1. Na3ScBr6 (P-31c): r2SCAN+rVV10 K/μ 2.58, longitudinal sound velocity vL 2.98 km/s, shear sound velocity 1.51 km/s, average sound speed v_avg 1.69 km/s, Debye temperature TD 163 K, theoretical minimum κL 0.35 W m-1 K-1
2. Ti2Pt2Zn (P4/mbm): r²SCAN (remark: metallic, and in good metals electrons carry most of the heat) K/μ 3.32, longitudinal sound velocity vL 4.62 km/s, shear sound velocity 2.14 km/s, average sound speed v_avg 2.41 km/s, Debye temperature TD 284 K, theoretical minimum κL 0.77 W m-1 K-1